Task: estimate the DFT (PBE) result for monoclinic Ti5HfCN5 (Cm) (uniaxial ε_[100] = +1%, ε⊥ = 0).
Answer: average nearest-neighbor distance ⟨dNN⟩ 2.120 Å, minimum first-shell coordination distance d_min of Hf 2.197 Å and longest Hf–neighbour distance in the first coordination sphere 2.229 Å